Task: estimate the r2SCAN with HSE06 band edges result for gold incorporated on the tellurium sublattice in paratellurite (tellurium dioxide).
Answer: 0–0 transition energy for hole capture starting from charge state -2 2.31 eV, structural relaxation energy after a defect of charge -2 captures a hole 0.78 eV, average vibrational quantum for hole capture by a center of charge -2 50 meV, Huang–Rhys factor S (lower bound, hole capture, q = -2) 15.8, crossing-point barrier for nonradiative multiphonon hole capture by the center in charge state -2 0.74 eV and luminescence band width at room temperature for capture of a hole by the defect with charge -2 0.54 eV